r²SCAN+rVV10 gives Lu2CrAlO6 (P4/mmm) (remark: not the ground state) a net magnetic moment of 0.30 μB/atom.
DFT-PBEsol gives Cu3PO4 (P-43m) a formation energy of -1.10 eV/atom.
r²SCAN+D3(BJ) gives C4H6Cl10Si4 (P-1) (remark: without LO-TO splitting) a highest zone-center phonon frequency of 3070 cm-1.
r²SCAN-L gives Ag5Sn2 (P-1) (remark: doubtful: it includes the strain energy of another functional's geometry) a formation energy of 0.07 eV/atom.
DFT-HSE06 predicts that cubic InP (F-43m) (+6.75% shear strain between [001] and [110]) has a theoretical smallest direct gap of 1.113 eV, a hole mass (harmonic mean over directions) of 0.198 m_e, an energy relative to the unstrained cell of 17.02 meV/atom and a shear stress of 3.196 GPa. As measured, unstrained InP (sphalerite, F-43m) has a hole mass of 0.4 m_e. As measured, unstrained InP (zincblende, F-43m) has a band gap of 1.34 eV (298 K, direct).
DFT-r2SCAN predicts that Co3Pd (P-6m2) (remark: doubtful: it includes the strain energy of another functional's geometry) has a formation energy of 0.07 eV/atom.
DFT-r2SCAN predicts that LaYO3 (P2/c) has a theoretical smallest direct gap of 4.503 eV.
HLE17 gives chalcopyrite MgSiAs2 (I-42d) a median energy of the optical transitions of 4.677 eV.
LAK gives CSe2 (P-3m1) (remark: doubtful: it includes the strain energy of another functional's geometry) a formation energy of 1.67 eV/atom.
OFR2 gives MnAu2Ga (Fm-3m) (on the lattice of MnRh2Ga) a net magnetic moment of 0.92 μB/atom.
HSEsol+SOC predicts that Fr2ZnCdAs2 (P-6m2) (+1.5% biaxial strain in the (0001) plane) has an energy relative to the unstrained cell of 4.752 meV/atom and a mean in-plane stress, positive in tension of 1.488 GPa.
PET-OMat-S (machine-learned potential) predicts that Ni2CuIn2 (P3m1) has a bulk modulus of 103 GPa.